Computed values

compound & symmetry & system & functional & result \\
\hline
B2 Mg1 O6 Ti1 & R3̄, rhombohedral & - & DFT-r2SCAN & density ρ 3.46 g/cc; formation energy with respect to competing phases 15 meV per atom; atomization energy per atom 6.50 eV per atom \\
Co1 Er1 Sb1 & F4̄3m, cubic & - & DFT-r2SCAN & incompressibility 89 GPa \\
Ga1 In1 N2 & Pmc2₁, orthorhombic & - & r2SCAN+rVV10 & density ρ 6.66 g/cc; formation energy with respect to competing phases 31 meV per atom; atomization energy per atom 4.22 eV per atom \\
hexagonal antiperovskite Ba3SbN & P63/mmc & temperature: 600, bands: hse06, carriers: holes, doping: 19 & derived from AMSET without the carriers' screening of phonons (r2SCAN's bands fitted to HSE06's, with spin-orbit coupling), and from the phonons' Boltzmann equation (r2SCAN+rVV10) & maximum p-type thermoelectric figure of merit at 600 K (κ_L scaled from 300 K) 0.25 \\